Simulation summary

With r2SCAN+rVV10 with HSE06 band edges, we obtain for the Hf_Ac defect in actinium chloride AcCl3 (P6_3/m, hexagonal) (remark: further charges may be stable) a ZPL energy for hole capture by the 0 charge state of 3.98 eV, a lattice relaxation energy for hole capture by the 0 charge state of 0.73 eV, an average phonon energy ⟨ħω⟩ for hole trapping at a defect of charge 0 of 28 meV, a lower-bound estimate of the Huang–Rhys parameter S for hole trapping in charge state 0 of 26.4, a classical barrier height Eb for nonradiative h⁺ capture at q = 0 of 3.63 eV and a peak photon energy emitted if hole capture by the 0 charge state is radiative of 3.25 eV.
With r2SCAN+rVV10 with HSE06 band edges, we obtain for the P_S defect in titanium sulfide TiS3 (P2_1/m, monoclinic) (reduced coordinates (0.03, 0.25, 0.82), position 2e) a ZPL of the conduction-band-to-defect transition (initial charge state 0) of 0.56 eV, a lattice relaxation energy for electron capture by the 0 charge state of 0.24 eV, a mean phonon energy ħω for electron capture at q = 0 of 35 meV, a lower bound on the HR factor for electron capture at charge 0 of 6.8, a classical ΔEb for nonradiative electron capture at charge 0 of 0.11 eV and a photoluminescence peak energy for radiative recombination of a conduction-band electron with the defect in charge state 0 of 0.33 eV.